r²SCAN predicts that SnZn8Ge3O16 (space group No. 8) has a volume of 10.8 A^3/atom.
TM gives LiNaCs2Se2 (space group No. 115) a volume of 30.5 A^3/atom.
HSE06 gives LiNaS2 (space group No. 187) a volume of 20.3 A^3/atom.
r²SCAN predicts that SnSiGe2 (space group No. 42) (+4.5% biaxial strain in the (010) plane) has a volume of 27.6 A^3/atom.
PBE0 gives Ga4Al4NAs7 (space group R3m) a volume of 21.4 A^3/atom.
PBEsol predicts that Zr2CdN (space group No. 160) has a volume of 17.1 A^3/atom.
r2SCAN+D3(BJ) predicts that SnZrS3Se (space group No. 156) has a volume of 23.7 A^3/atom.
PET-OMAD-S (machine-learned potential) gives TlKSe2 (space group No. 140) a volume of 28.3 A^3/atom.
PET-MAD-S 1.6 (machine-learned potential) predicts that CdGa4P4S (space group R3m) has a volume of 21.1 A^3/atom.
PBEsol predicts that Zn2NaRbAs2 (space group No. 164) has a volume of 24.4 A^3/atom.
MS0 predicts that In3Al3Sb2As4 (space group P3m1) (at 3 GPa) has a volume of 26.7 A^3/atom.
MACE-MPA-0 (machine-learned potential) gives PbSn3TeSe3 (space group Amm2) a volume of 30.1 A^3/atom.